Calculated properties

Task: estimate the PBE+D3(BJ) result for an In dopant on a Si site in PbSiAs₂ in R3m (at a (0001) biaxial strain of -1.5% (ordered structure's axes), site fraction 1/7) (remark: doubtful).
Answer: M_tot per cell 0.277 μ_B and largest atomic spin magnetic moment 0.017 μ_B

Task: estimate the PBE result for a neutral Ni-on-Sn antisite in D019 Ni₃Sn (simulation box of 24 atoms).
Answer: M_tot per cell 1.751 μ_B and largest atomic spin magnetic moment 0.590 μ_B

Task: estimate the r2SCAN result for a P dopant on a Si site (site 5 of 5) in Ge₇Si₅ in P3m1 (P doping level: 5%) (remark: doubtful: the moment doesn't fit the electron count, so bands are partly filled on this k-mesh).
Answer: M_tot per cell 0.558 μ_B and largest atomic spin magnetic moment 0.043 μ_B

Q: What does PBE give for a neutral vacancy on the Ge sublattice (site 1 of 2) in Ge₅SiN₈ in I4̄ (simulation box of 28 atoms)?
A: The M_tot per cell is 4 μ_B and the largest atomic spin magnetic moment is 0.770 μ_B.

Task: estimate the RPBE result for a neutral Si vacancy (site 4 of 5) in Sn3Ge4Si5 in P3m1 (36-atom cell) (remark: doubtful).
Answer: M_tot per cell 0.000 μ_B

Task: estimate the LAK result for a neutral O vacancy (site 1 of 2) in Na5ReO6 in C2/m (36-atom cell).
Answer: M_tot per cell 2 μ_B and largest atomic spin magnetic moment 0.853 μ_B

Q: What does SCAN give for a neutral Pb-on-Se antisite in Pb₂SSe in P4/nmm (simulation box of 32 atoms) (remark: doubtful)?
A: The M_tot per cell is 0.002 μ_B.

Task: estimate the HSE06 result for I substituting for Se in wurtzite CdSe in P63mc (25% I) (remark: doubtful).
Answer: M_tot per cell 0.125 μ_B and largest atomic spin magnetic moment 0.041 μ_B

Q: What does AM05 give for the neutral H interstitial in ReO3-type tungstia (simulation box of 32 atoms)?
A: The M_tot per cell is 0.936 μ_B and the largest atomic spin magnetic moment is 0.748 μ_B.

Task: estimate the PBEsol result for a Cu dopant on a Zn site (site 1 of 5) in CdZn₅O₆ in P3m1 (1 out of 15).
Answer: M_tot per cell 1.04 μ_B and largest atomic spin magnetic moment 0.546 μ_B

Task: estimate the LDA result for a P dopant on a Te site in a sheet of PtTe₂ (platinum ditelluride) (P doping level: 7.14%) (remark: doubtful).
Answer: M_tot per cell 0.500 μ_B and largest atomic spin magnetic moment 0.152 μ_B

Task: estimate the r2SCAN result for a neutral vacancy on the As sublattice in chalcopyrite BeSiAs₂ (simulation box of 32 atoms).
Answer: M_tot per cell 0.999 μ_B and largest atomic spin magnetic moment 0.136 μ_B

Q: What does PBE give for a neutral vacancy on the Ge sublattice (site 4 of 4) in GeSi₃ in P3m1 (simulation box of 48 atoms) (remark: doubtful: the moment doesn't fit the electron count, so bands are partly filled on this k-mesh)?
A: The M_tot per cell is 0.750 μ_B and the largest atomic spin magnetic moment is 0.121 μ_B.

Q: What does r2SCAN+rVV10 give for a neutral O interstitial in Mn2NiO3 in P-3m1 (48-atom cell)?
A: The M_tot per cell is 2 μ_B and the largest atomic spin magnetic moment is 4.064 μ_B.

Task: estimate the PBEsol result for a neutral Co vacancy in 2H-AgCoO2 in P63/mmc (32-atom cell).
Answer: M_tot per cell 3 μ_B and largest atomic spin magnetic moment 0.527 μ_B

Q: What does r2SCAN give for a Zr dopant on a Ta site in Ta₂O₅ (ditantalum pentoxide) in Pbam (1 out of 8)?
A: The M_tot per cell is 1.001 μ_B and the largest atomic spin magnetic moment is 0.181 μ_B.

Q: What does PBEsol give for neutral interstitial Al in wurtzite aluminium nitride (simulation box of 36 atoms) (remark: doubtful)?
A: The M_tot per cell is 0.407 μ_B and the largest atomic spin magnetic moment is 0.018 μ_B.

Task: estimate the PBEsol result for a neutral Mg vacancy in MgSb2O6 in P42/mnm (36-atom cell) (remark: doubtful: the moment doesn't fit the electron count, so bands are partly filled on this k-mesh).
Answer: M_tot per cell 1.05 μ_B and largest atomic spin magnetic moment 0.349 μ_B

Q: What does r2SCAN+D3(BJ) give for the neutral F interstitial in Ga₃AsN₂ in Cmc2₁ (simulation box of 36 atoms)?
A: The M_tot per cell is 1 μ_B and the largest atomic spin magnetic moment is 0.244 μ_B.

Task: estimate the WC result for a neutral vacancy on the Ti sublattice (site 1 of 2) in HfTi₃O₈ in C222 (simulation box of 36 atoms).
Answer: M_tot per cell 4 μ_B and largest atomic spin magnetic moment 0.856 μ_B

Task: estimate the PBEsol result for a Sn dopant on an In site (site 1 of 2) in In₂AlGaS₆ in R3 (1 out of 6) (remark: doubtful).
Answer: M_tot per cell 0.250 μ_B and largest atomic spin magnetic moment 0.047 μ_B

Task: estimate the PBE+D3(BJ) result for a Cl dopant on a Te site in Ga₄TeSe₂S in P2/m (Cl doping level: 25%) (remark: doubtful).
Answer: M_tot per cell 0.333 μ_B and largest atomic spin magnetic moment 0.022 μ_B

Q: What does r2SCAN+D3(BJ) give for a Br dopant on a S site (site 3 of 3) in In₂Ga₂S₃Se in P3m1 (1 out of 12) (remark: doubtful)?
A: The M_tot per cell is 0.280 μ_B and the largest atomic spin magnetic moment is 0.014 μ_B.

Q: What does RPBE give for a neutral vacancy on the Mn sublattice in a sheet of H₂MnO₂ (simulation box of 35 atoms) (remark: not the ground state)?
A: The M_tot per cell is 28 μ_B and the largest atomic spin magnetic moment is 4.623 μ_B.

Task: estimate the PBE result for an As dopant on a Te site (site 6 of 6) in Mg₃Cd₅Se₂Te₆ in Cm (1 out of 18) (remark: doubtful).
Answer: M_tot per cell 0.248 μ_B and largest atomic spin magnetic moment 0.075 μ_B

Task: estimate the PBEsol result for Ba substituting for La in LaTeCl in P4/nmm (25% Ba) (remark: doubtful).
Answer: M_tot per cell 0.128 μ_B and largest atomic spin magnetic moment 0.025 μ_B

Task: estimate the revTPSS result for a N dopant on a C site (site 4 of 5) in SiC (carborundum) in P3m1 (1 out of 20) (remark: doubtful).
Answer: M_tot per cell 0.103 μ_B and largest atomic spin magnetic moment 0.004 μ_B

Task: estimate the r2SCAN result for Sb substituting for Ge in a sheet of GeTe (25% Sb) (remark: doubtful).
Answer: M_tot per cell 0.285 μ_B and largest atomic spin magnetic moment 0.084 μ_B

Q: What does rev-vdW-DF2 give for neutral interstitial I in CdCl2-type nickelous iodide (simulation box of 24 atoms) (remark: doubtful)?
A: The M_tot per cell is 0.001 μ_B and the largest atomic spin magnetic moment is 1.066 μ_B.

Task: estimate the LDA+U result for a neutral vacancy on the C sublattice in rhodochrosite (manganous carbonate) (simulation box of 40 atoms).
Answer: M_tot per cell 2.001 μ_B and largest atomic spin magnetic moment 4.606 μ_B

Q: What does PBE give for a neutral vacancy on the H sublattice in a sheet of ZrV₂O₆H₂ (simulation box of 33 atoms)?
A: The M_tot per cell is 1 μ_B and the largest atomic spin magnetic moment is 0.863 μ_B.

Q: What does vdW-DF-cx give for a neutral Al-on-As antisite in Al2AsP in P-4m2 (32-atom cell) (remark: doubtful: the moment doesn't fit the electron count, so bands are partly filled on this k-mesh)?
A: The M_tot per cell is 1.666 μ_B and the largest atomic spin magnetic moment is 0.478 μ_B.